## K2TlVSe4 (I-42m)
DFT (PBEsol) results
volume: 29.3 Å³/atom

## N5Nb3Ti2 (#12)
DFT (PBEsol) results
lowest optical phonon at the zone centre (negative if imaginary): -59.75 cm⁻¹